Calculated properties

Q: What does RPBE give for Al$_{2}$Ta$_{3}$SiC$_{5}$ [P1, #1] (remark: doubtful: the cell and its end members may not have kept one structure)?
A: The energy relative to the composition-weighted average of Ta$_{3}$Si$_{3}$C$_{5}$ and Ta$_{3}$Al$_{3}$C$_{5}$ in their Cm forms is 56.26 meV/atom.